{"compound": "ordered AuIn0.5Al0.5S2", "space_group": "I-42m", "system": "(1 0 5) surface", "method": "r2SCAN+rVV10", "surface energy per unit area [J m⁻²]": 0.26}
{"compound": "Nd2Ni2In", "space_group": "Immm", "system": "(0 1 3) surface, spin-unpolarized", "method": "r2SCAN", "surface energy per unit area [J m⁻²]": 1.17}